DFT results

## MnCo3Pt12 (P4/mmm)
DFT-r2SCAN results
volume per atom: 14.6 Å3/atom

## Cr3Rh4Ga (I4/mmm)
DFT-r2SCAN results
volume per atom: 13.6 Å3/atom

## NaLi2I2Br (Cmc2_1)
r2SCAN+rVV10 results
volume per atom: 32.6 Å3/atom

## TiPd2Au2 (C2/m)
DFT-r2SCAN results
volume per atom: 15.9 Å3/atom